Calculated properties

ZnPt2NiSc2 in Ibam, #72
functional: r2SCAN
worst-axis resistivity scaling figure of merit ρ0 × λ: 41.4 ×10⁻¹⁶ Ω m²

SnGa2Pd7 in I4/mmm, #139
functional: r2SCAN
worst-axis resistivity scaling figure of merit ρ0 × λ: 21.3 ×10⁻¹⁶ Ω m²